{"formula": "reaction MoOCl4(g) + 3 CH3OH(g) → Mo(s) + 3 HCHO(g) + 4 HCl(g) + H2O(g)", "xc": "optB88-vdW//rev-vdW-DF2", "remark": "this method missed its lab check, putting depositions too far uphill", "reaction energy (electronic) [eV]": 4.49, "thermodynamic driving force as ΔG of reaction at 200 °C, each gas at 1 bar [eV]": 1.28, "thermodynamic driving force as ΔG of reaction at 300 °C, each gas at 1 bar [eV]": 0.74, "thermodynamic driving force as ΔG of reaction at 400 °C, each gas at 1 bar [eV]": 0.20}
{"formula": "reaction Ir(MeCp)(chd)(g) + 9/2 H2(g) → Ir(s) + 6 C2H4(g)", "case": "chd: 1,3-cyclohexadiene", "xc": "rev-vdW-DF2", "remark": "this method missed its lab check, putting depositions too far uphill", "reaction energy (electronic) [eV]": 0.55, "thermodynamic driving force as ΔG of reaction at 200 °C, each gas at 1 bar [eV]": -0.30, "thermodynamic driving force as ΔG of reaction at 300 °C, each gas at 1 bar [eV]": -0.58, "thermodynamic driving force as ΔG of reaction at 400 °C, each gas at 1 bar [eV]": -0.83}
{"formula": "reaction 6 Al(CH3CH(CH2)CH3)3(g) + Ru(C6H6)(chd)(g) → RuAl6(s) + chd(g) + C6H6(g) + 17/2 CH3CH(CH3)CH3(g) + 19/2 CH3C(CH2)CH3(g) + 1/2 H2(g)", "case": "chd: 1,3-cyclohexadiene", "xc": "RPBE//rev-vdW-DF2", "remark": "this method missed its lab check, putting depositions too far uphill", "reaction energy (electronic) [eV]": -6.14, "thermodynamic driving force as ΔG of reaction at 200 °C, each gas at 1 bar [eV]": -16.44, "thermodynamic driving force as ΔG of reaction at 300 °C, each gas at 1 bar [eV]": -18.44, "thermodynamic driving force as ΔG of reaction at 400 °C, each gas at 1 bar [eV]": -20.42}
{"formula": "the reaction Ru(CH2CHCHCH2)(PhEt)(g) + 16 CH3CH(CH3)OH(g) → Ru(s) + 16 CH3C(CH3)O(g) + 12 CH4(g)", "case": "PhEt: ethylbenzene", "xc": "optB88-vdW//rev-vdW-DF2", "remark": "this method missed its lab check, putting depositions too far uphill", "reaction energy (electronic) [eV]": -1.97, "thermodynamic driving force as ΔG of reaction at 200 °C, each gas at 1 bar [eV]": -12.57, "thermodynamic driving force as ΔG of reaction at 300 °C, each gas at 1 bar [eV]": -14.44, "thermodynamic driving force as ΔG of reaction at 400 °C, each gas at 1 bar [eV]": -16.31}
{"formula": "reaction Ni(tmeda)Cl2(g) + 3 SiH2Cl2(g) → NiSi2(s) + tmeda(g) + SiCl2(g) + 6 HCl(g)", "case": "tmeda: tetramethylethylenediamine", "xc": "r2SCAN+rVV10//rev-vdW-DF2", "remark": "this method missed its lab check, putting depositions too far uphill", "reaction energy (electronic) [eV]": 5.05, "thermodynamic driving force as ΔG of reaction at 200 °C, each gas at 1 bar [eV]": 2.16, "thermodynamic driving force as ΔG of reaction at 300 °C, each gas at 1 bar [eV]": 1.61, "thermodynamic driving force as ΔG of reaction at 400 °C, each gas at 1 bar [eV]": 1.06}
{"formula": "reaction Rh(acac)(cod)(g) + 11 (CH3)2NNH2(g) → Rh(s) + 11 CH3NCH2(g) + 11 HCN(g) + 2 CO(g) + 41/2 H2(g)", "case": "acac: acetylacetonate, cod: 1,5-cyclooctadiene", "xc": "r2SCAN+rVV10//rev-vdW-DF2", "remark": "this method missed its lab check, putting depositions too far uphill", "reaction energy (electronic) [eV]": 27.56, "thermodynamic driving force as ΔG of reaction at 200 °C, each gas at 1 bar [eV]": -1.13, "thermodynamic driving force as ΔG of reaction at 300 °C, each gas at 1 bar [eV]": -5.86, "thermodynamic driving force as ΔG of reaction at 400 °C, each gas at 1 bar [eV]": -10.66}
{"formula": "reaction RuH2(PF3)4(g) + SiH3N(CH3)2(g) → RuSi(s) + 4 PF3(g) + CH3NCH2(g) + 3 H2(g)", "xc": "rev-vdW-DF2", "remark": "this method missed its lab check, putting depositions too far uphill", "reaction energy (electronic) [eV]": 2.22, "thermodynamic driving force as ΔG of reaction at 200 °C, each gas at 1 bar [eV]": -2.32, "thermodynamic driving force as ΔG of reaction at 300 °C, each gas at 1 bar [eV]": -3.15, "thermodynamic driving force as ΔG of reaction at 400 °C, each gas at 1 bar [eV]": -3.98}
{"formula": "reaction Ir(CH2CHCH2)3(g) + Al(C2H5)3(g) → IrAl(s) + 15/2 C2H4(g)", "xc": "optB88-vdW//rev-vdW-DF2", "remark": "this method missed its lab check, putting depositions too far uphill", "reaction energy (electronic) [eV]": 0.58, "thermodynamic driving force as ΔG of reaction at 200 °C, each gas at 1 bar [eV]": -3.70, "thermodynamic driving force as ΔG of reaction at 300 °C, each gas at 1 bar [eV]": -4.52, "thermodynamic driving force as ΔG of reaction at 400 °C, each gas at 1 bar [eV]": -5.32}
{"formula": "reaction Ti(CH3)2Cp2(g) + 2 SiH3N(CH3)2(g) → TiSi2(s) + 2 CH3NCH2(g) + 6 C2H4(g)", "xc": "r2SCAN+rVV10//rev-vdW-DF2", "remark": "this method missed its lab check, putting depositions too far uphill", "reaction energy (electronic) [eV]": 4.19, "thermodynamic driving force as ΔG of reaction at 200 °C, each gas at 1 bar [eV]": 0.44, "thermodynamic driving force as ΔG of reaction at 300 °C, each gas at 1 bar [eV]": -0.34, "thermodynamic driving force as ΔG of reaction at 400 °C, each gas at 1 bar [eV]": -1.10}
{"formula": "reaction 21/10 [AlCl3]2(g) + TiI4(g) + 7/2 H2(g) → TiAl(s) + 14/5 AlCl2I(g) + 2/5 AlI3(g) + 7 HCl(g)", "xc": "rev-vdW-DF2", "remark": "this method missed its lab check, putting depositions too far uphill", "reaction energy (electronic) [eV]": 9.72, "thermodynamic driving force as ΔG of reaction at 200 °C, each gas at 1 bar [eV]": 6.84, "thermodynamic driving force as ΔG of reaction at 300 °C, each gas at 1 bar [eV]": 6.26, "thermodynamic driving force as ΔG of reaction at 400 °C, each gas at 1 bar [eV]": 5.69}
{"formula": "the reaction 2 Ni(tmeda)Cl2(g) + SiHCl3(g) + 3 H2(g) → Ni2Si(s) + 2 tmeda(g) + 7 HCl(g)", "case": "tmeda: tetramethylethylenediamine", "xc": "r2SCAN+rVV10//rev-vdW-DF2", "remark": "this method missed its lab check, putting depositions too far uphill", "reaction energy (electronic) [eV]": 3.57, "thermodynamic driving force as ΔG of reaction at 200 °C, each gas at 1 bar [eV]": 0.90, "thermodynamic driving force as ΔG of reaction at 300 °C, each gas at 1 bar [eV]": 0.39, "thermodynamic driving force as ΔG of reaction at 400 °C, each gas at 1 bar [eV]": -0.12}
{"formula": "the reaction Ni(dmap)2(g) + SiH2Cl2(g) → NiSi(s) + 2 CH3N(CH3)CH2C(CH3)O(g) + H2(g) + 2 HCl(g)", "case": "dmap: 1-dimethylamino-2-propoxide", "xc": "rev-vdW-DF2", "remark": "this method missed its lab check, putting depositions too far uphill", "reaction energy (electronic) [eV]": 1.41, "thermodynamic driving force as ΔG of reaction at 200 °C, each gas at 1 bar [eV]": -1.41, "thermodynamic driving force as ΔG of reaction at 300 °C, each gas at 1 bar [eV]": -1.92, "thermodynamic driving force as ΔG of reaction at 400 °C, each gas at 1 bar [eV]": -2.43}